Simulation summary

According to BLYP, tetragonal Pt2Al (space group I4/mmm) has a mean atomic volume of 16 A^3/atom.
According to r2SCAN, trigonal AgCs2GaF6 (space group P-3m1) (same cell size and shape as AgTl2GaF6) has a lowest optical-branch frequency at the BZ center (negative for an imaginary mode) of 39.07 1/cm, a one-third of the trace of the high-frequency dielectric tensor of 2.339, a long-wavelength refractive index n_∞ averaged over polarisation directions of 1.529 and a birefringence Δn (n_e − n_o) of 0.030.
According to HSE06, rhombohedral SrAg6F8 (space group R-3) (ε = +3% along [1-100], all other strain components zero) has a calculated VBM–CBM gap of 2.3 eV.
According to LDA, monoclinic Ca2V2O7 (space group C2/m) has a mean atomic volume of 14 A^3/atom.